DFT results

With rev-vdW-DF2//r²SCAN+rVV10, we obtain for the reaction NiCp2 → Ni(C5H5)* + C5H5* (NiCp2 = bis(cyclopentadienyl)nickel) on pristine TiN(100) (supercell area of 1.16 nm²) (remark: r2SCAN+rVV10 missed its lab check on barriers; from a constrained structure, not a true saddle) an ETS relative to the separated reactants of -1.51 eV.
Calculations on the reaction O-H* + HfCl4 → O-HfCl3* + HCl at a full inhibitor layer of 1,2,4-triazole (bound by triazole + OH* → C2H2N3* + H2O; 4.2 per nm²), less one molecule per cell, on amorphous HfO₂ with 6.7×10¹⁴ OH/cm² (supercell area of 1.19 nm²) with HSE06-D3(BJ)//r²SCAN+rVV10 (remark: not checked against measurements; an unconfirmed saddle; one patch of a glass that a learned potential made) yield an ETS relative to the separated reactants of -0.27 eV, a surface reaction barrier starting from the adsorbed state of 1.26 eV and an increase in TS energy caused by the inhibitor, relative to the uninhibited surface, each at its best site of 1.49 eV.
With HSE06-D3(BJ)//r²SCAN+rVV10, we obtain for the reaction O-H* + Mn(iPr-amd)2 → O-Mn(iPr-amd)* + HiPr-amd (Mn(iPr-amd)2 = bis(N,N'-diisopropylacetamidinato)manganese) at a full inhibitor layer of (dimethylamino)trimethylsilane (bound by SiMe3(NMe2) + H* → SiC3H9* + C2H7N; 2.8 per nm²), less one molecule per cell, on amorphous SiO2 with 4.1 OH per nm² (1.45 nm² cell) (remark: not checked against measurements; one patch of a glass that a learned potential made; the slab has a lower form) an ETS relative to the separated reactants of -0.27 eV, a ΔEr for forming the adsorbed products from the non-interacting reactants of -1.07 eV and an overall reaction energy, separated reactants to separated products of -0.35 eV.
With optB88-vdW//r²SCAN+rVV10, we obtain for the reaction [C4H9S]* + Ru(acac)3 → acac* + [C4H9S]Ru(acac)2 (Ru(acac)3 = tris(acetylacetonato)ruthenium) at a full inhibitor layer of butanethiol (bound by BuSH → C4H9S* + ½ H2; 5.7 per nm²) on bare Ru(0001) slab (supercell area of 1.57 nm²) (remark: not checked against measurements; a surface atom is drawn up, over an unknown barrier; an inhibitor lifts off the surface, over an unknown barrier; includes a rearrangement of the surface; its electronic state is in doubt; the top may be a constrained point on the way into the layer) an ETS relative to the separated reactants of 6.21 eV.
Calculations on the reaction MoF6 → MoF5* + F* (opening one of the surface's Si-N bonds) on β-Si₃N₄(0001) (surface groups per nm²: 6.0 Si-H, 6.0 NH) (supercell area of 1.50 nm²) with optB88-vdW//r²SCAN+rVV10 (remark: r2SCAN+rVV10 missed its lab check on barriers; the path was followed in a higher electronic state) yield an ETS relative to the separated reactants of 1.39 eV.
Calculations on the reaction HfCl4 → HfCl3* + Cl* at a full inhibitor layer of 3-hexyne (bound by hexyne → C6H9* + ½ H2; 3.2 per nm²) on bare cubic TaN(100), distorted (supercell area of 1.54 nm²) with rev-vdW-DF2//r²SCAN+rVV10 (remark: not checked against measurements; from a constrained structure, not a true saddle; its electronic state is in doubt; the ideal slab's distortion is peculiar to this cell; the inhibitors move aside, over an unknown barrier) yield an ETS relative to the separated reactants of 1.24 eV and a surface reaction barrier starting from the adsorbed state of 1.66 eV.
Calculations on the reaction Ru(tmm)(CO)3 → C7H5O3Ru* + H* (by C-H scission, on the surface's metal atoms; Ru(tmm)(CO)3 = tricarbonyl(trimethylenemethane)ruthenium) on Mo(110)-(2×1)-O (0.5 ML, threefold hollow sites) (supercell area of 1.12 nm²) with RPBE//r²SCAN+rVV10 (remark: r2SCAN+rVV10 missed its lab check on barriers; the saddle may be that of another motion) yield an ETS relative to the separated reactants of 1.84 eV.
With optB88-vdW//r²SCAN+rVV10, we obtain for the reaction Hf(NMe2)4 → Hf(NMe2)3* + NMe2* (Hf(NMe2)4 = tetrakis(dimethylamido)hafnium) at a full inhibitor layer of butanethiol (bound by BuSH → C4H9S* + ½ H2; 7.0 per nm²), less one molecule per cell, on bare Rh(111) slab (supercell area of 0.99 nm²) (remark: not checked against measurements; a surface atom is drawn up, over an unknown barrier; from a constrained structure, not a true saddle; its electronic state is in doubt; r2SCAN+rVV10's magnetism here may be an artefact; the reference layer relaxed to a lower form) an ETS relative to the separated reactants of 5.25 eV, a surface reaction barrier starting from the adsorbed state of 6.14 eV and an increase in TS energy caused by the inhibitor, relative to the uninhibited surface, each at its best site of 7.79 eV.